Simulation summary

With DFT (r2SCAN), we obtain for the (100) surface of Sc2RuZn4 in P4/nmm (10.0 Å film) a mean nearest-neighbor separation of 2.550 Å, a slab thickness between the outermost nuclei of 9.443 Å and a smallest interatomic separation of 2.450 Å.